[scalar-relativistic r²SCAN] nitrogen–silicon neutral-atom pair in isolation, in the lowest electronic state located (remark: the basis may hold a barely bound electron too tightly): energy separation of the two lowest-lying electronic configurations found at an internuclear distance of 0.15 Å = 0.19 eV
[scalar-relativistic r²SCAN] an isolated pair of neutral Cr and Rh atoms, lowest electronic state found: energy separation of the two lowest-lying electronic configurations found at an internuclear distance of 1 Å = 0.30 eV, energy separation of the two lowest-lying electronic configurations found at an internuclear distance of 1.1 Å = 0.08 eV, energy separation of the two lowest-lying electronic configurations found at an internuclear distance of 1.2 Å = 0.16 eV, energy separation of the two lowest-lying electronic configurations found at an internuclear distance of 1.3 Å = 0.36 eV, energy separation of the two lowest-lying electronic configurations found at an internuclear distance of 1.4 Å = 0.38 eV, energy separation of the two lowest-lying electronic configurations found at an internuclear distance of 1.5 Å = 0.12 eV